{"compound": "ordered In0.25Al0.75P", "space_group": "P-43m, #215", "system": "Ta atom occupying an Al lattice site, ordered alloy", "method": "DFT-r2SCAN", "nearest-neighbour Ta–P distance, charge state +1 [Å]": 2.44, "off-center displacement of Ta (charge state +1) [Å]": 0.01, "nearest-neighbour Ta–P distance, charge state 0 [Å]": 2.46, "off-center displacement of Ta (charge state 0) [Å]": 0.00}